First-principles data

At the r2SCAN level, Zr$_{4}$TaZn$_{3}$ in P4/mmm shows a relative change in magnetic moment per unit volumetric strain, (dM/M)/(dV/V) of 6.29 and a bulk modulus of elasticity of 114 GPa.

According to r²SCAN+U, Sr$_{3}$CrSbO$_{7}$ in I4mm has a relative change in magnetic moment per unit volumetric strain, (dM/M)/(dV/V) of 0.18 and a bulk modulus of elasticity of 131 GPa.

According to r2SCAN, Cr$_{2}$Rh$_{2}$C in R-3m has a relative change in magnetic moment per unit volumetric strain, (dM/M)/(dV/V) of 4.64 and a bulk modulus of elasticity of 231 GPa.

At the r2SCAN level, CuCoMn₄S₈ in F4̄3m shows a relative change in magnetic moment per unit volumetric strain, (dM/M)/(dV/V) of 0.77 and a bulk modulus of elasticity of 80.8 GPa.